Computed values

α-cristobalite SiO2(101) with 4.9 Q³ silanols/nm², C atom (in C7H19HfN2O; bonded to 3 H and N; 3.1 Å above the adsorbate-free surface's top heavy atom) of the adsorbed product of the step O-Hf(NEtMe)3* + MeOH → O-Hf(NEtMe)2(OMe)* + HNEtMe (earlier: Hf(NEtMe)4 binds at O-H and loses NEtMe as HNEtMe), coverage 0.61 per nm² / r2SCAN+rVV10 (remark: the product may have lower forms) / bonded C–H distance: 1.10 Å / bonded C–N distance: 1.45 Å